Computed values

Formula & System & Method & Remark & Contribution of the assigned motion to the band [%] \\
\hline
α-cristobalite SiO2(101) with 4.9 single silanols per nm² & band of the bend of OH bonded to Si (mixed with the motion of the slab's own bonds; the lower in wavenumber of 2 such; one mode per cell) at the reacting site after the step O-HfCl3* + MeNH2 → O-HfCl2(NHMe)* + HCl (earlier: HfCl4 binds at O-H and loses Cl as HCl), 1.6 nm² cell & r2SCAN+rVV10 & the product may have lower forms; less sure, as it couples to atoms that were held & 71 \\